Simulation summary

At the DFT (r2SCAN) level, one nitrogen atom introduced into the amorphous Ta50C25N25 structure (in equilibrium with ideal N2(g), most favorable site 50% filled, mean across cells) (remark: not checked against measurements; a most stable site has a host atom moved to another place, and a lower one may have been missed; a cell of the glass isn't fully settled; a learned potential made the glass) shows a log₁₀(P_gas/1 bar) at T = 25 °C of -56.1, a log₁₀(P_gas/1 bar) at T = 100 °C of -42.9 and a log₁₀(P_gas/1 bar) at T = 400 °C of -19.8.
According to DFT (r2SCAN), an extra O atom in amorphous Mo2C (mean over cells, most stable site half filled in equilibrium with ideal triplet O2 gas) (remark: not checked against measurements; a most stable site has a host atom moved to another place, and a lower one may have been missed; a learned potential made the glass) has a log₁₀(P_gas/1 bar) at T = 25 °C of -77.9, a log₁₀(P_gas/1 bar) at T = 100 °C of -60.3 and a log₁₀(P_gas/1 bar) at T = 400 °C of -29.2.